First-principles data

With GGA-PBEsol, we obtain for Al diffusion along the Σ13 (31-40)[0001] symmetric tilt grain boundary in hcp Ru (remark: the same calculation in r2SCAN missed its lab check) a migration energy of the Al–vacancy pair on Ru sites along [0001] of 1.65 eV, a migration energy of the Al–vacancy pair on Ru sites along [5-720] of 1.71 eV, a migration energy of the Al interstitial or interstitialcy along [0001] of 1.57 eV and a migration energy of the Al interstitial or interstitialcy along [5-720] of 2.23 eV.